C20H20I2N8 [P-1, #2] by r2SCAN+rVV10 => C44 11.5 GPa, C55 21.0 GPa, C66 8.9 GPa, C14 -10.0 GPa, C15 16.6 GPa, C16 -7.1 GPa
RaMg2Sb2 [P-3m1] by r2SCAN+rVV10 => number of 5s electrons per antimony atom in filled states 1.8, antimony 5s band centre (filled states only, valence band top at zero) -8.47 eV, number of 5p electrons per antimony atom in filled states 5.0, antimony 5p band centre (filled states only, valence band top at zero) -1.60 eV
SrBiO2Br [Cmcm, #63] by r2SCAN + SOC => valence-band spin-splitting energy 0.00 meV, spin-splitting coefficient αVB 0.00 eV Å, conduction-band spin splitting 0.00 meV, coefficient α of the linear-in-k spin splitting in the conduction band 0.00 eV Å
Sr3Pd2Ga4 [C2/m, #12] by r2SCAN meta-GGA => C11 80.0 GPa, C12 40.1 GPa, C13 33.2 GPa, C22 104 GPa, C23 41.0 GPa, C33 85.2 GPa
W4Al11 [P-1, #2] by r2SCAN meta-GGA => C24 -10.6 GPa, C25 -3.2 GPa, C26 -8.9 GPa, C34 10.4 GPa, C35 4.1 GPa, C36 19.7 GPa
V3MoFe2 [Cmmm] by r2SCAN meta-GGA => mean Bader effective charge QB of V 0.75 e, mean Bader effective charge QB of Mo -0.73 e, mean Bader effective charge QB of Fe -0.75 e
YWN3 [C2/m] by r2SCAN meta-GGA => electron DOS mass mde 1.6 m0, Nc at 300 K 5e+19 cm⁻³, energy of the next conduction band above the lowest one 1.92 eV, hole effective mass 1.7 m0, DOS effective mass m*_DOS (holes) 5.1 m0, VB effective density of states at 300 K 2.9e+20 cm⁻³
Sr2LaTaO6 [C2/m, #12] by HSE06 hybrid DFT => calculated direct band gap 5.44 eV, calculated band gap in the presence of spin-orbit coupling 5.11 eV, calculated minimum direct band gap with spin-orbit coupling 5.36 eV